crystal	functional	remark	density of states within about 0.2 eV of the Fermi energy [states/eV per atom]	average Fermi velocity [10⁵ m/s]
rock-salt NiO	PBEsol	doubtful	0.910	4.233